Computed values

1. Mo(CO)₆ adsorbed on hydroxylated monoclinic HfO₂(001) with 7.6 × 10¹⁴ bridging OH per cm², not dissociated, surface concentration 0.95E14 cm-2: r2SCAN+rVV10 shortest bond from adsorbate O to surface Hf 3.04 angstrom, shortest hydrogen bond donated by surface O-H groups, H···O distance 2.26 angstrom, largest Mo-C bond length change upon adsorption -0.025 angstrom
2. 4H-silicon carbide (No. 186), complex formed by a fluorine interstitial defect and substitutional titanium on the silicon site, 4H polytype, charge 0, spin 1/2, on the quasi-cubic site of Si, about Cs symmetry, nucleus: C with 4 Si at 1.86 to 1.89 Å, 3.89 Å from the atom with the most spin, mean of 2 alike: HSE06 (remark: this charge is never the stable one) carbon-13 contact hyperfine coupling 11.6 MHz, axial component b of the carbon-13 hyperfine tensor (A∥ = a + 2b) 0.93 MHz, local spin population from Voronoi analysis 0.009 electrons, site-projected net spin of s character (PAW sphere) 0.002 electrons, p-projected spin magnetization within the atom's PAW sphere 0.004 electrons
3. monoclinic ZrO2 (P21/c), interstitial O next to interstitial O, charge -2, C1 symmetry: HSE06 at r2SCAN's lattice length of the defect's O-O bond 1.410 angstrom
4. the reaction CH3CH(CH3)N* → CH3C(CH3)N* + H* on Ni/Si-terminated NiSi(010) (axes b < a < c): RPBE//rev-vdW-DF2 (remark: not checked against measurements) reaction energy with each species adsorbed separately 0.10 eV
5. TiN(111) with a full NH adlayer extending the nitrogen sublattice, surface Ti atom (bonded to 5 N, and to N of the adsorbate; 1.1 Å below the adsorbate-free surface's top heavy atom; one of 2 alike) beside adsorbed atomic N, surface coverage 1.08 nm⁻²: r2SCAN ΔSCF on r2SCAN+rVV10 geometries (remark: its lab check passed, but had no case like this; an idealized termination; a bond of the surface opens) titanium 2p3/2 core-electron binding energy shift (ΔCEBE) from the same level in the substrate 0.04 eV, initial-state contribution to the substrate-referenced titanium 2p3/2 binding-energy shift -0.20 eV, core-hole screening contribution to the Ti 2p3/2 BE shift relative to the substrate signal 0.24 eV
6. amorphous GaZnO_x (Ga/Zn = 1/2), Ga atom (bonded to 4 O; 3.29 Å from the defect) at interstitial H (charge +1; as a hydroxyl; nearest metals Zn at 2.3 Å, Zn at 2.4 Å, Ga at 2.6 Å, Zn at 2.7 Å and Zn at 3.1 Å): HSE06 on r2SCAN geometries (remark: such values missed their lab check; a learned potential made the glass; includes a lasting rearrangement of the glass) C_Q(⁷¹Ga) 25.8 MHz
7. aluminum nitride, complex formed by substitutional yttrium on the aluminum site and substitutional carbon on the nitrogen site, lowest-energy configuration for each charge state: HSE06 (remark: not checked against measurements) relaxation volume for q = +3, EF at the VBM 18.9 Å³, V_rel (q = +3, EF = CBM) 39.9 Å³, gradient of formation energy against tensile biaxial strain, (001) plane, charge +3, p-type limit (EF at VBM) -211 meV/%, minimum ∂E_form/∂ε over orientations, uniaxial tension along [100] with lateral relaxation, charge state +3, Fermi level at Ev -114 meV/%, upper limit over orientations of the formation energy vs. tensile strain slope, uniaxial stress along [100], charge +3, Fermi energy at the valence band edge -26 meV/%
8. electron-impact appearance of py⁺ from gaseous WCl₅(py), with neutral WCl₅ and 2 e⁻ as co-products, py: pyridine: PBE0-D3(BJ)//ωB97X-D3(BJ) (remark: not checked against measurements) thermochemical threshold Eth(0 K) 10.25 eV
9. gallium phosphide, complex formed by a hydrogen interstitial defect and substitutional nitrogen on the phosphorus site, charge 0, spin 1/2, about C3v symmetry, nucleus: P with 4 Ga at 2.36 Å, 9.97 Å from the atom with the most spin, mean of 3 alike: HSE06 (remark: the isotropic part lacks core polarization) ³¹P isotropic hyperfine interaction a_iso 5.04 MHz, ³¹P anisotropic hyperfine coupling constant b (A∥ = a + 2b) 0.14 MHz
10. α-cristobalite SiO₂(101) surface with 4.9 single silanol groups/nm², reaction Si-O-H* + ZrCl4 → Si-O-ZrCl3* + HCl (next cycle's ligand exchange; following O-H* + SiCl4 → O-SiCl3* + HCl and then O-SiCl3* + H2O → O-SiCl2(OH)* + HCl and then O-SiCl2(OH)* + H2O → O-SiCl(OH)2* + HCl and then O-SiCl(OH)2* + H2O → O-Si(OH)3* + HCl; the grafted Si is bonded to one O of the surface), 1.63 nm² supercell: r2SCAN+rVV10 TS bond length of the new H-Cl bond 1.37 angstrom, TS bond length of the new Zr-O bond 2.05 angstrom, saddle-point distance R(O···H) of the bond broken in the reaction 1.55 angstrom, saddle-point distance R(Zr···Cl) of the bond broken in the reaction 2.79 angstrom, lower limit of the transition-state imaginary vibrational frequency 223 cm-1
11. tetragonal (P42/nmc) ZrO2 with N on 1.56% of the anion sites and H on 1.56% of the anion sites, stress-free, Zr32O62NH cell: r2SCAN+rVV10 effective coordination number of Zr 6.7, average bond distance of Zr to its bonded neighbors 2.156 angstrom, effective coordination number of O 3.4, average bond distance of O to its bonded neighbors 2.157 angstrom, effective coordination number of H 2.6, average bond distance of H to its bonded neighbors 2.135 angstrom
12. rearranged fluorinated (0001) surface of hexagonal La₂O₃, with F, after uptake of 3.3 HF per nm², 1.20 nm² surface cell: r2SCAN+rVV10 (remark: a rebuilt layer, which a real surface needn't reach) Bader charge state (average net charge) of newly added H attached to 1 O 0.56 e, average H–O distance for added H with 1 bonded O neighbours 0.964 angstrom